First-principles data

Formula & Space group & Case & Functional & Result \\
\hline
Nb7Fe6 & R-3m, no. 166 & - & r2SCAN+rVV10 & density of states within about 0.4 eV of the Fermi level 0.900 states/eV per atom; spin polarisation near the Fermi level 3.81 %; largest spin moment on one atom 2.477 μB \\
Cr2RhN & P-6m2, no. 187 & point defect Vac_{N}[0], periodic cell with 36 atoms & r2SCAN+rVV10 & density of states within about 0.4 eV of the Fermi level 0.915 states/eV per atom \\